Relaxed structures from a DFT study of La on Al's site in Ga7AlAs8 (F-43m)

They can include metastable forms and reference structures, such as a clean host or a free molecule. Learned potentials proposed many of the starting structures, and made any amorphous part.

A periodic cell (Al3As32Ga28La), relaxed in r2SCAN:
64
Lattice="0 11.3396 0 -11.3396 0 0 0 0 11.3396" pbc="T T T"
Al -0.044 5.685 0.043
Ga -2.825 8.511 0.021
Al -5.651 11.293 0.043
As -7.081 1.397 1.337
As -9.939 4.254 1.337
As -1.41 1.407 1.409
As -4.215 4.277 1.384
As -7.058 7.119 1.383
As -9.928 9.926 1.41
As -1.462 7.074 1.462
As -4.262 9.874 1.462
Ga -5.623 2.773 2.698
Ga -8.563 5.712 2.698
Ga -8.489 0.007 2.787
Ga -11.33 2.847 2.786
Ga -0.021 8.511 2.825
Ga -2.826 11.315 2.826
Ga -2.926 5.721 2.925
Ga -5.616 8.41 2.923
As -7.243 4.093 3.88
As -9.994 1.343 4.197
As -4.221 1.439 4.221
As -1.385 4.277 4.214
As -9.897 7.115 4.221
As -7.059 9.95 4.214
As -1.462 9.874 4.261
As -4.45 6.887 4.449
Ga -8.564 2.77 5.496
Ga -5.637 0.018 5.636
Ga -2.699 2.773 5.623
Ga -11.314 5.695 5.637
Ga -2.924 8.41 5.614
Ga -8.564 8.638 5.624
Al -0.044 11.293 5.65
La -6.304 5.032 6.304
As -7.03 1.492 7.029
As -9.843 4.303 7.031
As -1.338 1.397 7.08
As -1.383 7.12 7.057
As -9.94 9.999 7.082
As -4.214 9.95 7.058
As -3.881 4.095 7.241
As -7.242 7.455 7.242
Ga -2.788 0.007 8.488
Ga -8.464 0.067 8.464
Ga -11.27 2.87 8.464
Ga -11.331 8.548 8.488
Ga -5.496 2.771 8.563
Ga -2.698 5.713 8.563
Ga -8.566 5.838 8.563
Ga -5.624 8.638 8.563
As -7.032 4.303 9.841
As -9.899 1.438 9.898
As -1.338 4.254 9.939
As -4.221 7.115 9.897
As -1.411 9.927 9.927
As -7.082 9.999 9.94
As -4.197 1.343 9.993
As -9.994 7.139 9.993
Ga -11.324 0.011 11.323
Ga -2.787 2.847 11.33
Ga -8.465 2.87 11.269
Ga -5.638 5.695 11.312
Ga -8.489 8.548 11.33

A periodic cell (Al3As32Ga28La, charge +2), relaxed in r2SCAN:
64
Lattice="0 11.3396 0 -11.3396 0 0 0 0 11.3396" pbc="T T T"
Ga -2.841 2.842 0.018
Al -5.679 11.253 0.013
Ga -2.826 8.573 0.053
As -7.118 1.355 1.351
As -1.417 1.44 1.418
As -9.956 4.233 1.365
As -4.242 4.302 1.403
As -1.425 7.106 1.417
As -7.057 7.178 1.356
As -9.932 9.932 1.401
As -4.257 9.941 1.487
Ga -5.704 2.821 2.683
Ga -8.646 5.921 2.67
Ga -0.016 2.845 2.838
Ga -0.053 8.566 2.821
Ga -8.509 11.324 2.825
Ga -2.851 0.071 2.852
Ga -2.866 5.754 2.861
Ga -5.635 8.481 2.897
As -7.58 4.045 3.759
As -9.996 1.34 4.223
As -1.403 4.305 4.238
As -4.291 1.544 4.3
As -4.349 6.991 4.347
As -9.962 7.183 4.258
As -7.073 9.937 4.252
As -1.479 9.94 4.25
Ga -8.649 2.787 5.622
Ga -2.897 8.487 5.626
Ga -5.659 0.016 5.661
Ga -2.664 2.82 5.708
La -5.691 4.697 5.715
Ga -11.325 5.695 5.659
Ga -8.442 8.502 5.69
Al -0.005 11.253 5.672
As -7.042 1.508 7.043
As -7.01 7.032 7.01
As -1.356 7.184 7.049
As -1.341 1.347 7.118
As -9.911 4.291 7.075
As -9.854 9.941 7.078
As -4.253 9.936 7.072
As -3.737 4.026 7.606
Ga -5.697 8.507 8.442
Ga -8.489 0.066 8.488
Ga -11.3 2.843 8.484
Ga -8.475 5.751 8.471
Ga -11.281 8.565 8.507
Ga -2.826 11.322 8.508
Ga -2.687 5.945 8.636
Ga -5.626 2.778 8.659
As -9.918 1.433 9.917
As -1.387 4.228 9.935
As -7.08 4.29 9.91
As -9.919 7.097 9.914
As -7.084 9.943 9.858
As -1.402 9.931 9.929
As -4.224 1.332 10.003
As -4.268 7.19 9.966
Ga 0 0.019 11.337
Ga -8.489 2.844 11.303
Ga -5.664 5.693 11.324
Al -0.009 5.73 11.333
Ga -8.512 8.563 11.282

A periodic cell (Al3As32Ga28La, charge +1, atomic moments summing to 0.6 μB), relaxed in r2SCAN with forces of up to 0.11 eV/Å left:
64
Lattice="0 11.3396 0 -11.3396 0 0 0 0 11.3396" pbc="T T T"
Al -0.041 5.694 0.04
Ga -2.818 8.516 0.033
Al -5.64 11.296 0.039
As -7.089 1.397 1.34
As -9.939 4.247 1.34
As -1.414 1.406 1.409
As -4.206 4.283 1.376
As -7.052 7.126 1.375
As -9.929 9.922 1.41
As -1.454 7.077 1.464
As -4.258 9.882 1.462
Ga -5.583 2.773 2.696
Ga -8.561 5.748 2.697
Ga -8.488 -0.001 2.791
Ga -11.338 2.849 2.79
Ga -0.019 8.513 2.832
Ga -2.823 11.317 2.831
Ga -2.911 5.723 2.923
Ga -5.613 8.426 2.919
As -7.356 3.975 3.799
As -10.015 1.322 4.186
As -4.212 1.442 4.234
As -1.384 4.28 4.222
As -9.892 7.123 4.234
As -7.055 9.952 4.22
As -1.47 9.866 4.264
As -4.453 6.886 4.429
Ga -8.605 2.725 5.535
Ga -5.635 0.026 5.641
Ga -2.707 2.802 5.645
Ga -11.306 5.697 5.641
Ga -2.927 8.405 5.621
Ga -8.533 8.631 5.644
Al -0.055 11.281 5.66
La -6.329 5.02 6.186
As -7.031 1.49 7.034
As -9.844 4.3 7.034
As -1.345 1.404 7.086
As -1.38 7.119 7.057
As -9.933 9.992 7.086
As -4.214 9.953 7.057
As -3.91 4.134 7.248
As -7.211 7.435 7.261
Ga -2.783 0.009 8.491
Ga -8.464 0.068 8.47
Ga -11.271 2.87 8.471
Ga -11.328 8.554 8.491
Ga -5.502 2.794 8.563
Ga -2.698 5.732 8.569
Ga -8.546 5.83 8.567
Ga -5.601 8.641 8.572
As -7.027 4.309 9.849
As -9.898 1.438 9.9
As -1.341 4.252 9.935
As -4.21 7.125 9.909
As -1.41 9.927 9.931
As -7.086 9.996 9.937
As -4.203 1.349 9.979
As -9.989 7.134 9.98
Ga -11.32 0.015 11.327
Ga -2.786 2.843 11.325
Ga -8.458 2.878 11.269
Ga -5.626 5.706 11.311
Ga -8.493 8.548 11.327

A periodic cell (Al3As32Ga28La, charge +2), relaxed in r2SCAN with forces of up to 0.10 eV/Å left:
64
Lattice="0 11.3396 0 -11.3396 0 0 0 0 11.3396" pbc="T T T"
Al -0.04 5.7 0.039
Al -5.633 11.297 0.037
Ga -2.807 8.524 0.052
As -7.103 1.389 1.335
As -9.947 4.231 1.334
As -1.422 1.404 1.403
As -4.207 4.283 1.372
As -7.052 7.125 1.372
As -9.93 9.914 1.405
As -1.448 7.075 1.47
As -4.258 9.887 1.465
Ga -5.568 2.776 2.699
Ga -8.554 5.756 2.7
Ga -0.005 2.847 2.792
Ga -0.013 8.513 2.838
Ga -8.489 11.333 2.794
Ga -2.821 11.32 2.836
Ga -2.906 5.727 2.925
Ga -5.609 8.433 2.921
As -7.412 3.913 3.757
As -10.037 1.302 4.175
As -4.208 1.448 4.24
As -1.387 4.284 4.223
As -9.883 7.124 4.241
As -7.051 9.951 4.223
As -1.476 9.859 4.264
As -4.464 6.878 4.424
Ga -8.631 2.701 5.537
Ga -5.632 0.036 5.645
Ga -11.297 5.7 5.644
Ga -2.929 8.402 5.624
Ga -2.713 2.829 5.664
Ga -8.506 8.625 5.663
Al -0.065 11.272 5.667
La -6.353 5.01 6.122
As -7.037 1.495 7.029
As -9.842 4.295 7.03
As -1.352 1.409 7.088
As -1.379 7.119 7.056
As -9.929 9.986 7.089
As -4.211 9.957 7.055
As -3.927 4.168 7.256
As -7.182 7.428 7.282
Ga -2.777 0.015 8.496
Ga -8.458 0.069 8.471
Ga -11.268 2.875 8.472
Ga -11.324 8.559 8.495
Ga -5.505 2.818 8.56
Ga -2.694 5.75 8.578
Ga -8.527 5.827 8.568
Ga -5.57 8.645 8.584
As -9.902 1.434 9.894
As -1.344 4.247 9.931
As -7.026 4.312 9.853
As -4.195 7.135 9.925
As -1.41 9.927 9.933
As -7.09 9.991 9.931
As -4.213 1.355 9.966
As -9.987 7.127 9.97
Ga -11.315 0.018 11.331
Ga -2.788 2.844 11.32
Ga -8.455 2.879 11.265
Ga -5.617 5.717 11.314
Ga -8.492 8.545 11.323

A periodic cell (Al7As64Ga56La, charge +1, atomic moments summing to 0.6 μB), relaxed in r2SCAN:
128
Lattice="-11.3396 0 11.3396 0 11.3396 11.3396 -11.3396 11.3396 0" pbc="T T T"
Ga -2.824 2.827 0.012
Ga -8.502 8.511 0.019
As -1.438 1.385 1.423
As -4.245 4.262 1.408
As -7.074 7.091 1.412
As -9.952 9.9 1.425
Ga -5.661 2.842 2.831
Ga -0.025 2.828 2.808
Ga -8.496 5.673 2.83
Ga -8.508 11.306 2.812
As -4.252 1.417 4.248
As -7.077 4.261 4.247
As -1.413 4.26 4.24
As -9.919 7.085 4.25
As -4.244 7.094 4.24
As -7.076 9.923 4.242
As -10.02 12.659 4.203
As -12.825 9.852 4.275
Ga -8.581 14.066 5.522
Ga -5.675 0.005 5.672
Ga -8.499 2.841 5.659
Ga -2.835 2.841 5.658
Ga -11.335 5.664 5.67
Al -5.665 5.682 5.658
Ga -8.498 8.504 5.66
Al -11.406 11.276 5.665
As -7.047 12.813 7.04
As -9.852 15.629 7.03
As -7.087 1.427 7.085
As -9.917 4.253 7.083
As -4.252 4.262 7.07
As -12.743 7.101 7.079
As -7.083 7.09 7.078
As -1.414 7.09 7.07
As -15.572 9.946 7.078
As -9.905 9.941 7.067
As -4.246 9.924 7.07
As -12.738 12.781 7.069
Ga -8.503 0.008 8.5
Ga -11.33 2.833 8.501
Ga -5.66 2.841 8.495
Ga -8.501 5.674 8.497
Ga -2.834 5.672 8.49
Ga -11.317 8.523 8.486
Ga -5.663 8.504 8.491
Ga -0.023 8.515 8.494
Ga -2.821 11.312 8.501
Ga -14.148 11.365 8.491
Ga -8.478 11.37 8.47
Ga -11.296 14.194 8.473
Ga -14.067 5.681 8.562
Ga -16.949 8.625 8.596
Ga -8.592 17.11 8.597
As -7.034 15.631 9.849
As -9.928 1.412 9.924
As -7.087 4.251 9.911
As -15.56 7.101 9.919
As -9.917 7.097 9.907
As -4.253 7.083 9.913
As -12.735 9.944 9.904
As -7.076 9.938 9.895
As -1.434 9.902 9.941
As -15.576 12.77 9.907
As -9.893 12.779 9.891
As -12.731 15.604 9.889
As -12.718 4.235 9.963
As -18.441 9.979 9.978
As -4.221 12.679 9.988
As -10.012 18.467 10.003
Ga -8.505 2.833 11.327
Ga -16.986 5.69 11.326
Al -11.343 5.689 11.32
Ga -5.674 5.661 11.328
Ga -14.149 8.529 11.332
Ga -8.495 8.521 11.31
Al -16.982 11.355 11.327
Ga -11.319 11.359 11.316
Ga -14.144 14.184 11.307
Ga -8.474 14.199 11.292
Ga -11.344 22.668 11.335
Al -5.677 11.291 11.38
Al -11.399 17.002 11.391
Ga -14.193 19.82 11.365
As -9.982 4.24 12.697
As -12.746 7.105 12.745
As -7.084 7.1 12.732
As -15.576 9.935 12.739
As -9.906 9.943 12.732
As -18.444 12.706 12.707
As -12.735 12.771 12.733
As -7.074 12.783 12.732
As -15.571 15.594 12.729
As -9.895 15.607 12.725
As -4.285 9.865 12.8
As -12.824 18.398 12.816
Ga -8.576 5.686 14.048
Ga -16.954 14.08 14.05
Ga -11.327 8.526 14.148
Ga -14.147 11.339 14.149
Ga -8.494 11.366 14.146
Ga -11.311 14.188 14.141
Ga -14.163 5.686 14.159
Ga -16.989 8.515 14.159
Ga -11.373 19.818 14.189
Ga -14.195 22.635 14.184
Ga -14.273 17.015 14.268
Ga -16.99 19.748 14.255
As -18.63 15.356 15.216
As -9.913 7.101 15.565
As -12.74 9.929 15.575
As -7.081 9.947 15.567
As -15.558 12.752 15.568
As -9.911 12.773 15.572
As -12.734 15.594 15.568
As -15.786 18.246 15.767
Ga -11.33 5.687 16.982
Ga -14.163 8.513 16.986
Ga -8.585 8.626 16.958
Ga -16.987 11.346 16.98
Al -11.336 11.361 16.977
Ga -14.058 14.1 16.976
Ga -14.276 19.736 16.985
La -17.676 16.485 17.582
As -9.981 9.982 18.433
As -12.714 12.711 18.442
As -15.281 15.437 18.556
As -18.681 18.847 18.694
Ga -16.863 14.107 19.884

A periodic cell (Al7As64Ga56La), relaxed in r2SCAN:
128
Lattice="-11.3396 0 11.3396 0 11.3396 11.3396 -11.3396 11.3396 0" pbc="T T T"
Ga -2.82 2.832 0.024
Ga -8.507 8.521 0.023
As -1.434 1.389 1.434
As -4.245 4.267 1.414
As -7.073 7.094 1.413
As -9.951 9.907 1.433
Ga -5.66 2.844 2.834
Ga -0.024 2.832 2.82
Ga -8.496 5.68 2.833
Ga -8.508 11.317 2.819
As -7.078 4.263 4.248
As -1.414 4.267 4.245
As -4.246 7.096 4.246
As -7.075 9.926 4.244
As -10.01 12.67 4.218
As -4.255 1.417 4.255
As -9.923 7.085 4.254
As -12.824 9.856 4.282
Ga -5.677 0.005 5.677
Ga -8.499 2.839 5.66
Ga -2.833 2.844 5.66
Ga -11.332 5.662 5.677
Al -5.661 5.678 5.661
Ga -8.495 8.507 5.66
Al -11.398 11.281 5.671
As -7.036 12.823 7.035
As -9.857 15.642 7.039
As -7.089 1.427 7.089
As -9.911 4.249 7.09
As -4.248 4.262 7.078
As -12.733 7.105 7.084
As -7.077 7.091 7.077
As -1.413 7.094 7.073
As -15.573 9.944 7.085
As -9.894 9.948 7.072
As -4.245 9.926 7.075
As -12.732 12.784 7.07
Ga -8.507 0.01 8.507
Ga -11.332 2.834 8.507
Ga -5.66 2.84 8.499
Ga -8.499 5.68 8.5
Ga -2.833 5.68 8.495
Ga -11.312 8.53 8.489
Ga -5.66 8.506 8.495
Ga -0.024 8.521 8.507
Ga -2.819 11.317 8.508
Ga -14.15 11.367 8.489
Ga -8.47 11.387 8.471
Ga -11.293 14.206 8.472
Ga -14.05 5.692 8.581
Ga -16.986 8.629 8.584
Ga -8.581 17.161 8.581
As -9.927 1.415 9.927
As -7.09 4.249 9.911
As -15.567 7.111 9.904
As -9.914 7.103 9.914
As -4.255 7.085 9.922
As -12.737 9.942 9.906
As -7.071 9.947 9.894
As -15.578 12.765 9.914
As -9.896 12.782 9.896
As -12.733 15.607 9.895
As -7.039 15.643 9.857
As -12.706 4.238 9.978
As -1.434 9.907 9.951
As -18.442 9.975 9.977
As -4.219 12.671 10.009
As -10.012 18.465 10.011
Ga -8.507 2.834 11.332
Ga -16.98 5.699 11.326
Al -11.332 5.691 11.331
Ga -5.677 5.662 11.333
Ga -14.155 8.526 11.329
Ga -8.489 8.53 11.312
Al -16.991 11.349 11.33
Ga -11.319 11.359 11.319
Ga -14.15 14.189 11.311
Ga -8.472 14.207 11.293
Ga -11.344 22.676 11.344
Al -5.672 11.281 11.398
Al -11.398 17.007 11.398
Ga -14.192 19.826 11.375
As -9.979 4.239 12.706
As -12.744 7.107 12.743
As -7.084 7.105 12.734
As -15.573 9.938 12.744
As -9.906 9.942 12.738
As -18.441 12.702 12.704
As -12.736 12.773 12.736
As -7.07 12.784 12.732
As -15.573 15.595 12.735
As -9.894 15.607 12.732
As -4.282 9.856 12.823
As -12.823 18.396 12.822
Ga -8.581 5.692 14.05
Ga -16.987 14.097 14.05
Ga -14.163 5.693 14.162
Ga -16.988 8.518 14.161
Ga -11.33 8.526 14.155
Ga -14.155 11.352 14.154
Ga -8.489 11.367 14.15
Ga -11.311 14.189 14.15
Ga -11.376 19.826 14.192
Ga -14.193 22.643 14.193
Ga -14.28 17.028 14.28
Ga -16.993 19.739 14.278
As -18.608 15.41 15.236
As -9.905 7.112 15.567
As -12.744 9.938 15.573
As -7.084 9.944 15.574
As -15.569 12.776 15.569
As -9.914 12.765 15.578
As -12.734 15.595 15.573
As -15.789 18.233 15.788
Ga -19.917 14.101 16.859
Ga -11.325 5.699 16.981
Ga -14.161 8.518 16.988
Ga -8.584 8.63 16.986
Al -11.331 11.349 16.99
Ga -16.98 11.352 16.98
Ga -14.05 14.097 16.987
Ga -14.279 19.738 16.992
La -17.634 16.393 17.63
As -9.978 9.975 18.442
As -12.705 12.702 18.441
As -15.237 15.413 18.605
As -18.613 18.787 18.613
Ga -16.859 14.103 19.916

A periodic cell (Al3As32Ga28La, charge +1, atomic moments summing to 0.6 μB), relaxed in r2SCAN:
64
Lattice="0 11.3396 0 -11.3396 0 0 0 0 11.3396" pbc="T T T"
Ga -8.479 8.505 0.011
Ga -2.792 8.515 0.015
As -9.99 4.231 1.347
As -7.088 1.374 1.361
As -1.405 1.42 1.402
As -4.194 4.266 1.379
As -7.041 7.091 1.422
As -1.396 7.099 1.439
As -9.897 9.926 1.413
As -4.222 9.943 1.398
Ga -5.534 2.716 2.696
Ga -8.547 5.632 2.704
Ga -0.006 2.832 2.833
Ga -2.813 5.69 2.835
Ga -11.286 8.502 2.834
Ga -5.569 8.506 2.831
Ga -8.487 11.333 2.834
Ga -2.79 11.325 2.824
As -7.329 3.835 3.854
As -9.977 1.359 4.236
As -4.199 1.405 4.25
As -1.407 4.262 4.249
As -7.04 9.923 4.246
As -1.383 9.909 4.236
As -9.844 7.06 4.279
As -4.197 7.086 4.256
La -6.428 5.821 5.606
Ga -2.795 8.506 5.638
Ga -5.647 0.014 5.663
Al -0.077 0.027 5.671
Ga -8.554 2.719 5.659
Ga -2.862 2.897 5.682
Ga -11.333 5.677 5.665
Ga -8.572 8.665 5.689
As -4.31 4.325 7.022
As -7.057 1.42 7.087
As -1.421 1.483 7.075
As -9.869 4.278 7.062
As -1.403 7.092 7.08
As -10 10.012 7.109
As -4.183 9.963 7.059
As -7.409 7.563 7.568
Ga -2.849 5.654 8.448
Ga -8.493 0.024 8.503
Ga -2.797 0.049 8.502
Ga -11.305 2.848 8.495
Ga -5.604 2.862 8.477
Ga -0.007 8.512 8.509
Ga -8.575 5.675 8.636
Ga -5.508 8.644 8.608
As -9.912 1.425 9.916
As -4.243 1.425 9.916
As -7.06 4.253 9.919
As -1.414 4.266 9.87
As -4.196 7.084 9.935
As -1.409 9.94 9.92
As -9.987 7.109 9.995
As -7.08 9.973 9.96
Ga -11.326 0.004 11.336
Al -5.633 0.01 11.332
Ga -8.497 2.839 11.32
Ga -2.796 2.836 11.293
Ga -5.649 5.675 11.33
Al -0.073 5.669 11.334

A periodic cell (Al7As64Ga56La, charge +1, atomic moments summing to 0.6 μB), relaxed in r2SCAN:
128
Lattice="-11.3396 0 11.3396 0 11.3396 11.3396 -11.3396 11.3396 0" pbc="T T T"
Ga -5.668 5.679 0.018
Ga -8.502 8.512 0.023
As -1.439 1.412 1.408
As -4.247 4.253 1.425
As -7.086 7.088 1.429
As -9.938 9.922 1.421
Ga -5.664 2.838 2.846
Ga -0.022 2.822 2.826
Ga -8.506 5.664 2.842
Ga -11.344 8.499 2.843
Ga -8.503 11.321 2.831
As -12.757 9.927 4.249
As -9.983 12.697 4.23
As -4.246 1.416 4.261
As -7.08 4.256 4.259
As -1.408 4.25 4.259
As -9.923 7.084 4.254
As -4.246 7.084 4.255
As -7.085 9.913 4.251
Ga -8.502 2.841 5.67
Al -5.667 5.674 5.671
Ga -14.146 8.507 5.66
Ga -8.507 8.5 5.673
Ga -17.001 11.347 5.688
Al -11.363 11.312 5.68
Ga -5.667 11.326 5.661
Ga -8.553 14.053 5.662
Ga -14.167 14.174 5.68
Ga -11.332 17.001 5.679
As -7.083 1.423 7.092
As -9.926 4.254 7.084
As -4.248 4.255 7.083
As -12.76 7.081 7.09
As -7.085 7.085 7.086
As -1.41 7.079 7.087
As -15.554 9.942 7.087
As -9.924 9.916 7.086
As -4.248 9.914 7.082
As -7.072 12.739 7.095
As -12.735 12.767 7.089
As -9.878 15.593 7.072
Ga -8.505 0.023 8.514
Ga -8.502 5.667 8.5
Ga -11.333 8.497 8.503
Ga -5.664 8.495 8.503
Ga -0.027 8.513 8.517
Ga -8.497 11.319 8.507
Ga -14.138 11.355 8.517
Ga -2.85 11.35 8.499
Ga -16.994 14.175 8.505
Ga -11.308 14.165 8.513
Ga -14.166 16.996 8.506
Ga -16.901 8.634 8.646
Ga -8.574 16.984 8.635
As -9.944 1.426 9.916
As -7.081 4.248 9.917
As -12.794 4.261 9.896
As -9.916 7.082 9.919
As -4.247 7.075 9.92
As -12.735 9.92 9.93
As -7.078 9.909 9.925
As -1.441 9.931 9.926
As -9.897 12.749 9.927
As -15.569 12.761 9.917
As -4.268 12.761 9.916
As -12.727 15.591 9.912
As -7.066 15.578 9.943
As -15.561 7.077 9.951
As -18.435 9.989 9.99
As -9.984 18.45 9.987
Ga -8.505 2.83 11.32
Al -11.383 5.683 11.29
Ga -8.493 8.491 11.34
Ga -2.848 8.504 11.342
Ga -11.32 11.337 11.344
Ga -0.009 11.34 11.337
Al -16.967 11.354 11.346
Al -5.684 11.354 11.329
Ga -14.133 14.164 11.318
Ga -16.999 16.993 11.334
Ga -14.144 8.51 11.361
Ga -8.5 14.168 11.36
Al -11.364 17 11.373
As -10.002 4.227 12.681
As -4.263 9.945 12.733
As -18.44 12.708 12.707
As -15.551 15.585 12.727
As -12.735 7.084 12.774
As -7.068 7.069 12.768
As -15.577 9.92 12.76
As -9.898 9.915 12.76
As -12.736 12.748 12.758
As -7.08 12.755 12.775
As -9.924 15.591 12.761
As -12.756 18.437 12.75
Ga -16.904 14.045 14.049
Ga -8.571 5.619 14.059
Ga -14.166 5.671 14.181
Ga -16.996 8.505 14.176
Ga -11.303 8.502 14.178
Ga -14.141 11.316 14.174
Ga -8.494 11.332 14.186
Ga -2.844 11.332 14.175
Ga -11.331 14.172 14.18
Ga -14.136 17.002 14.153
Ga -16.949 19.842 14.165
As -18.658 15.199 15.237
As -15.491 18.447 15.543
As -9.871 7.056 15.615
As -12.729 9.905 15.597
As -7.061 9.905 15.608
As -15.56 12.726 15.595
As -9.913 12.757 15.594
As -12.756 15.584 15.595
La -17.706 17.253 16.889
Ga -14.166 8.499 17.006
Ga -8.602 8.637 17.038
Al -11.39 11.401 16.996
Ga -14.217 14.217 17.022
Ga -11.345 17.01 17.007
As -12.799 12.789 18.422
As -15.674 15.65 18.356
As -10.014 10.012 18.455
As -18.772 18.873 18.914
Ga -16.974 14.195 19.816
Ga -11.361 14.187 19.833
Ga -14.215 16.986 19.796
Ga -14.187 14.178 22.666

A periodic cell (Al3As32Ga28La, charge +1, atomic moments summing to 0.6 μB), relaxed in r2SCAN:
64
Lattice="0 11.3396 0 -11.3396 0 0 0 0 11.3396" pbc="T T T"
Ga -8.47 8.494 0.011
As -10.018 4.211 1.317
As -7.092 1.367 1.356
As -1.41 1.414 1.388
As -4.196 4.257 1.374
As -7.033 7.071 1.439
As -1.369 7.103 1.405
As -9.889 9.915 1.409
As -4.216 9.957 1.371
Ga -5.54 2.712 2.694
Ga -8.577 5.59 2.668
Ga -0.008 2.808 2.83
Ga -2.76 5.672 2.788
Ga -11.273 8.492 2.834
Ga -5.531 8.516 2.812
Ga -8.47 11.307 2.835
Ga -2.79 11.328 2.821
As -7.353 3.801 3.857
As -9.967 1.342 4.228
As -4.207 1.399 4.245
As -1.403 4.247 4.243
As -4.075 7.122 4.202
As -1.369 9.918 4.225
As -9.834 7.043 4.279
As -7.032 9.886 4.26
La -6.451 6.023 5.296
Ga -5.646 0.004 5.663
Al -0.082 0.038 5.666
Ga -8.56 2.71 5.672
Ga -2.908 2.932 5.681
Ga -11.332 5.664 5.662
Ga -2.76 8.53 5.655
Ga -8.579 8.65 5.736
As -4.414 4.394 6.933
As -7.063 1.407 7.085
As -1.452 1.492 7.058
As -9.887 4.256 7.065
As -1.401 7.081 7.08
As -10.016 10.009 7.112
As -4.191 9.953 7.067
As -7.35 7.463 7.52
Ga -5.615 2.892 8.433
Ga -2.908 5.647 8.396
Ga -8.501 0.017 8.499
Ga -2.806 0.05 8.497
Ga -11.335 2.843 8.484
Ga -0.007 8.498 8.515
Ga -8.561 5.65 8.607
Ga -5.539 8.633 8.603
As -1.453 4.27 9.835
As -9.925 1.422 9.905
As -4.257 1.444 9.884
As -7.062 4.244 9.917
As -4.209 7.085 9.926
As -1.409 9.939 9.912
As -9.965 7.097 9.977
As -7.088 9.969 9.955
Al -5.635 0.021 11.305
Ga -8.501 2.83 11.307
Ga -2.806 2.833 11.278
Ga -5.646 5.667 11.324
Al -0.079 5.662 11.286
Ga -2.792 8.51 11.338
Ga -11.323 11.336 11.332

A periodic cell (Al3As32Ga28La, charge +1, atomic moments summing to 0.6 μB), relaxed in r2SCAN:
64
Lattice="0 11.3396 0 -11.3396 0 0 0 0 11.3396" pbc="T T T"
Ga -2.853 2.863 0.012
Ga -2.839 8.553 0.015
As -7.137 1.321 1.324
As -1.43 1.45 1.415
As -9.977 4.254 1.365
As -4.273 4.302 1.432
As -1.408 7.116 1.388
As -7.082 7.155 1.381
As -9.942 9.926 1.397
As -4.251 9.966 1.427
Ga -5.738 2.76 2.668
Ga -8.634 5.826 2.698
Ga -2.856 0.069 2.839
Ga -0.034 2.869 2.839
Ga -2.843 5.784 2.83
Ga -0.039 8.549 2.826
Ga -5.667 8.565 2.823
Ga -8.544 11.33 2.834
As -7.581 3.952 3.809
As -10.011 1.366 4.237
As -4.251 7.201 4.238
As -1.449 9.964 4.237
As -4.306 1.511 4.286
As -1.451 4.303 4.261
As -9.956 7.144 4.253
As -7.104 9.941 4.252
La -5.479 4.889 5.401
Ga -5.683 0.01 5.666
Ga -8.645 2.776 5.678
Ga -2.706 2.778 5.729
Ga -0.007 5.696 5.667
Ga -8.444 8.46 5.688
Ga -2.836 8.56 5.655
Al -11.332 11.264 5.673
As -7 6.972 6.974
As -1.353 1.337 7.116
As -7.079 1.471 7.067
As -9.944 4.281 7.091
As -1.394 7.155 7.073
As -9.869 9.911 7.07
As -4.268 9.938 7.084
As -3.872 4.015 7.514
Ga -5.701 8.448 8.42
Ga -8.503 0.026 8.489
Ga -11.336 2.843 8.504
Ga -8.48 5.732 8.46
Ga -11.305 8.545 8.503
Ga -2.85 11.335 8.517
Ga -5.679 2.794 8.618
Ga -2.709 5.815 8.622
As -7.082 9.903 9.845
As -9.928 1.424 9.911
As -7.106 4.285 9.923
As -9.92 7.096 9.905
As -4.263 7.141 9.938
As -1.414 9.934 9.921
As -4.252 1.371 9.983
As -1.381 4.255 9.965
Ga -0.011 0.018 11.336
Ga -8.515 2.843 11.315
Al -11.338 5.707 11.322
Ga -5.68 5.697 11.329
Ga -8.514 8.543 11.287
Al -5.685 11.26 11.301

A periodic cell (Al3As32Ga28La, charge +2), relaxed in HSE06:
64
Lattice="0 11.3396 0 -11.3396 0 0 0 0 11.3396" pbc="T T T"
Ga -2.846 2.844 0.022
Ga -2.827 8.576 0.048
Al -5.677 11.247 0.012
As -7.119 1.35 1.348
As -7.053 7.173 1.348
As -1.421 1.441 1.419
As -9.956 4.228 1.366
As -4.241 4.305 1.408
As -1.425 7.114 1.42
As -9.933 9.938 1.398
As -4.253 9.939 1.492
Ga -5.7 2.816 2.679
Ga -8.651 5.926 2.666
Ga -0.022 2.847 2.841
Ga -0.046 8.571 2.822
Ga -8.51 11.319 2.828
Ga -2.86 0.082 2.86
Ga -2.866 5.757 2.863
Ga -5.639 8.477 2.895
As -7.589 4.038 3.75
As -9.999 1.34 4.222
As -1.41 4.305 4.239
As -1.488 9.939 4.248
As -4.302 1.55 4.304
As -9.963 7.185 4.261
As -7.069 9.939 4.252
As -4.354 6.991 4.354
Ga -8.653 2.787 5.629
Ga -2.894 8.481 5.634
Ga -5.662 0.021 5.663
Ga -2.668 2.811 5.702
La -5.69 4.684 5.709
Ga -11.321 5.691 5.654
Ga -8.44 8.502 5.688
Al -0.005 11.245 5.671
As -7.038 1.521 7.04
As -7.002 7.029 7.003
As -1.345 7.178 7.046
As -1.341 1.343 7.116
As -9.91 4.294 7.079
As -9.85 9.94 7.083
As -4.253 9.938 7.069
As -3.729 4.019 7.611
Ga -5.694 8.507 8.441
Ga -8.482 0.074 8.481
Ga -11.3 2.842 8.481
Ga -8.475 5.753 8.472
Ga -11.286 8.566 8.509
Ga -2.827 11.317 8.508
Ga -2.679 5.946 8.64
Ga -5.63 2.78 8.662
As -9.913 1.436 9.914
As -1.385 4.223 9.938
As -7.081 4.294 9.908
As -9.919 7.098 9.914
As -7.088 9.941 9.854
As -1.399 9.937 9.932
As -4.222 1.332 10.004
As -4.269 7.19 9.966
Ga -11.338 0.027 11.337
Ga -8.484 2.845 11.302
Ga -5.658 5.691 11.321
Al -0.011 5.732 11.335
Ga -8.514 8.562 11.286
